Simulation summary

S substituting for Si at the (211) twin boundary in C11b MoSi2, one solute atom per 0.85 nm²
functional: r2SCAN meta-GGA
remark: not checked against measurements
lowest segregation energy, referenced to a substitutional site in bulk MoSi2 (negative values favour segregation): -1.20 eV

C substituting for Si at the coincidence interface of tetragonal MoSi2(110) with Si-terminated 3C-SiC(111), 1 solute per 0.71 nm², 4:9 surface unit cell match, twist angle 0.1°, SiC strain -2% and -2.3%
functional: r2SCAN meta-GGA
remark: not checked against measurements; an idealized interface, with no sites tried inside the SiC; a lower, rearranged form isn't counted; the solute relaxes over 1 Å off that site
lowest segregation energy, referenced to a substitutional site in bulk MoSi2 (negative values favour segregation): -1.95 eV

S-for-Mo substitution at the CSL interface of tetragonal MoSi2(110) and TiN(111) (Ti-terminated), substituting for Mo 0.6 Å from the interface plane, one solute atom per 0.71 nm², matched at 4:9 surface cells, rotated by 0.1°, TiN strained by 0.9% and 0.6%
functional: r2SCAN meta-GGA
remark: not checked against measurements; an idealized interface, with no sites tried inside the TiN; the solute relaxes over 1 Å off that site
segregation energy relative to a substitutional site in bulk MoSi2 (negative = favorable segregation): -2.68 eV